First-principles data

## TiN(100) (clean surface), surface Ti atom (bonded to 5 N, and to Cl of the adsorbate; level with the adsorbate-free surface's top heavy atom; one of 2 alike) beside intact adsorbed MoO2Cl2, coverage 0.86 × 10¹⁴ cm⁻²
r2SCAN+rVV10 results
minimum Ti–N bond length: 2.08 Å
length of the longest titanium–nitrogen bond: 2.15 Å
distance from surface Ti to the bonded Cl atom of the adsorbate: 2.46 Å

## adsorbate-free Ir (111) facet, Ti atom (bonded to 4 N, and to Ir of the surface) of intact adsorbed Ti(NMe2)4, coverage 0.98 × 10¹⁴ cm⁻²
r2SCAN+rVV10 results
minimum Ti–N bond length: 1.99 Å
length of the longest titanium–nitrogen bond: 2.05 Å
Ti–Ir bond length to the surface: 2.74 Å
height relative to the topmost heavy atom of the surface before adsorption: 2.5 Å